{"formula": "monoclinic HfO2", "sg": "P21/c", "case": "Na on Hf's site, net spin 1 μB at charge 0 and 0 μB at charge -1, in a metastable form at charge -1", "xc": "r2SCAN meta-GGA", "remark": "such energies were too low in their lab check", "Eem for electron capture at q = 0 (vertical, if radiative) [eV]": 2.27}